Simulation summary

At the transition-state theory on r2SCAN+rVV10 level, diethylzinc adsorbed on a full inhibitor layer of aniline (bound by aniline + OH* → C6H6N* + H2O; 4.2 per nm²), less one molecule per cell, on a-HfO<sub>2</sub> with an OH site density of 6.7 sites/nm² (1.19 nm² supercell, gas pressure 10 Pa) (remark: not checked against measurements; one patch of a glass that a learned potential made; with estimated vibrations) shows a base-10 logarithm of the equilibrium fractional coverage of the intact adsorbate at 250 °C, without reactions of -6.1.

According to transition-state theory on optB88-vdW//r2SCAN+rVV10, bis(ethylcyclopentadienyl)ruthenium adsorbed on a full inhibitor layer of aniline (bound by aniline → C6H6N* + ½ H2; 3.5 per nm²) on W(110) surface covered by half a monolayer of oxygen on triply coordinated sites in a (2×1) pattern (1.70 nm² supercell, gas pressure 10 Pa) (remark: not checked against measurements; with estimated vibrations) has a base-10 logarithm of the equilibrium fractional coverage of the intact adsorbate at 250 °C, without reactions of -8.8.

At the transition-state theory on optB88-vdW//r2SCAN+rVV10 level, RuO4 adsorbed on a full inhibitor layer of (dimethylamino)dimethyl(octyl)silane (bound by SiMe2(nOct)(NMe2) + H* → SiC10H23* + C2H7N; 2.8 per nm²), less one molecule per cell, on amorphous SiO2 with 4.1 OH per nm² (1.45 nm² cell, gas at 10 Pa) (remark: not checked against measurements; a better pose may have been missed; one patch of a glass that a learned potential made; the reference layer relaxed to a lower form; the slab has a lower form; with estimated vibrations) shows a base-10 logarithm of the equilibrium fractional coverage of the intact adsorbate at 250 °C, without reactions of -6.8.

According to transition-state theory on optB88-vdW//r2SCAN+rVV10, HfCl4 adsorbed on a full inhibitor layer of phenylphosphonic acid (bound by PhPO3H2 → PC6H6O3* + ½ H2; 4.7 per nm²) on bare Cu(111) (1.48 nm² cell, gas at 10 Pa) (remark: not checked against measurements; with estimated vibrations) has a base-10 logarithm of the equilibrium fractional coverage of the intact adsorbate at 250 °C, without reactions of -8.5.

At the transition-state theory on r2SCAN+rVV10 level, tris(cyclopentadienyl)lanthanum adsorbed on a full inhibitor layer of butanethiol (bound by BuSH → C4H9S* + ½ H2; 5.6 per nm²), less one molecule per cell, on pristine (100) surface of TiN (1.78 nm² supercell, gas pressure 10 Pa) (remark: not checked against measurements; the reference layer relaxed to a lower form; with estimated vibrations) shows a base-10 logarithm of the equilibrium fractional coverage of the intact adsorbate at 250 °C, without reactions of -5.2.